* In2BP3O12 (P6_3/m, #176): r2SCAN K_0 67 GPa
* Be3WN4 (P63mc): r2SCAN K_0 196 GPa
* FeGaN2 (I-42d, #122): r2SCAN K_0 185 GPa
* Ta3Se4 (P6_3/m, #176): r2SCAN K_0 83 GPa
* Ti2TaC2Sb2 (R-3m, #166): r2SCAN K_0 57 GPa
* Sc3O (P-3m1, #164): r2SCAN K_0 80 GPa
* Hf3NbSi4As4 (Pmma, #51): r2SCAN K_0 138 GPa
* Fe2P-type Pt2Ge: r2SCAN K_0 186 GPa
* MoIr2 (Pnma, #62): r2SCAN K_0 350 GPa
* GdIn31O48 (P1): r2SCAN K_0 158 GPa
* GaTaF6 (Ia-3, #206): r2SCAN K_0 21 GPa
* KY2AgO5 (P4/mbm, #127): r2SCAN K_0 127 GPa
* Zn2Sc2O5 (R3m): r2SCAN K_0 161 GPa
* Ni2Pd3Be3 (P4/mmm): r2SCAN K_0 189 GPa
* Th5Pt2In4 (Pbam, #55): r2SCAN K_0 87 GPa
* NaMoSeS (P-1, #2): r2SCAN+rVV10 K_0 79 GPa